A neutral Li interstitial defect in BiScBa<sub>2</sub>O<sub>6</sub> (space group R-3, No. 148) (30 atoms per supercell, pure elements as reference) was studied in r2SCAN (remark: doubtful: it includes the strain energy of another functional's geometry), where its formation enthalpy equals 0.26 eV.

Within LDA, a neutral Se-on-Tl antisite (8-fold site) in Tl2SiSe3 (space group P-1) (36-atom cell, from the pure elements) (remark: doubtful: it includes the strain energy of another functional's geometry) is found to have a formation enthalpy of 1.75 eV.